[HSE06] TaAs2 (C2/m, No. 12): calculated E_g = 0.00 eV
[SevenNet-0 (machine-learned potential)] Ni5CoPtMn (Pmmm, No. 47): average volume per atom = 11.7 Å^3/atom